We ran r²SCAN-D4//ωB97X-D3(BJ) on gaseous As(OMe)3 (name: trimethoxyarsine) (remark: not checked against measurements; the ion is at best metastable) and found that its adiabatic electron affinity is -0.11 eV and its anion vertical detachment energy is 1.72 eV.
We ran ωB97M-V//ωB97X-D3(BJ) on gaseous GaH2(C2H4) (name: (ethylene)dihydridogallium) (remark: not checked against measurements) and found that its adiabatic electron affinity is 1.25 eV.
We ran ωB97M-V//ωB97X-D3(BJ) on gaseous SiH(NsBu2) (name: (di-sec-butylamido)hydridosilicon) (remark: not checked against measurements; more diffuse functions might bind the anion more) and found that its adiabatic electron affinity is 0.06 eV and its anion vertical detachment energy is 0.17 eV.
We ran B2GP-PLYP-D3(BJ)//ωB97X-D3(BJ) on gaseous Nb(SH)4 (name: tetrakis(sulfanyl)niobium) (remark: not checked against measurements; a ground state's spin is unsure) and found that its adiabatic electron affinity is 1.69 eV and its anion vertical detachment energy is 2.17 eV.
We ran ωB97M-V//ωB97X-D3(BJ) on gaseous Ga(SMe) (name: (methanethiolato)gallium) (remark: not checked against measurements) and found that its adiabatic electron affinity is 0.25 eV.
When gaseous AlMe(PH3) (name: methyl(phosphine)aluminium) is calculated with B2GP-PLYP-D3(BJ)//ωB97X-D3(BJ) (remark: not checked against measurements; more diffuse functions might bind the anion more; the ion is at best metastable), the adiabatic electron affinity is 0.01 eV and the anion vertical detachment energy is 0.24 eV.
We ran ωB97M-V//ωB97X-D3(BJ) on gaseous CHF2CHF2 (name: 1,1,2,2-tetrafluoroethane) (remark: not checked against measurements; the ion is at best metastable) and found that its adiabatic electron affinity (the anion is in loosely held pieces) is -0.51 eV and its anion vertical detachment energy (the anion is in loosely held pieces) is 4.33 eV.
When gaseous Al(OMe)3 (name: trimethoxoaluminium) is calculated with CCSD(T)//ωB97X-D3(BJ) (remark: not checked against measurements; the ion is at best metastable), the adiabatic electron affinity is 0.10 eV and the anion vertical detachment energy is 1.19 eV.
We ran ωB97M-V//ωB97X-D3(BJ) on gaseous Si2Cl6 (name: hexachlorodisilane (HCDS)) (remark: not checked against measurements) and found that its adiabatic electron affinity is 1.21 eV and its anion vertical detachment energy is 2.66 eV.
When gaseous CoCl(CO)3 (name: tricarbonylchlorocobalt) is calculated with B2GP-PLYP-D3(BJ)//ωB97X-D3(BJ) (remark: not checked against measurements; a ground state's spin is unsure; spin-contaminated), the adiabatic electron affinity is 1.56 eV.
We ran ωB97M-V//ωB97X-D3(BJ) on gaseous TiCl2(NCO) (name: dichloro(isocyanato)titanium) (remark: not checked against measurements) and found that its adiabatic electron affinity is 2.20 eV.
We ran ωB97M-V//ωB97X-D3(BJ) on gaseous SiH3(Me-amd) (name: (N,N'-dimethylacetamidinato)silane) (remark: not checked against measurements; the ion is at best metastable; a dipole-bound anion wouldn't show in this basis) and found that its adiabatic electron affinity is -0.75 eV.